Within r²SCAN, Ti2CoSi2 in C2/m is found to have a second-order elastic constant C11 of 294 GPa, a second-order elastic constant C12 of 142 GPa, a second-order elastic constant C13 of 83.2 GPa, a second-order elastic constant C22 of 253 GPa, a second-order elastic constant C23 of 95.7 GPa and a second-order elastic constant C33 of 321 GPa.
Ga1 Ir1 Sn3 in No. 12 was studied in r²SCAN, where its second-order elastic constant C11 equals 146 GPa, its second-order elastic constant C12 equals 50.8 GPa, its second-order elastic constant C13 equals 80.4 GPa, its second-order elastic constant C22 equals 161 GPa, its second-order elastic constant C23 equals 35.3 GPa and its second-order elastic constant C33 equals 147 GPa.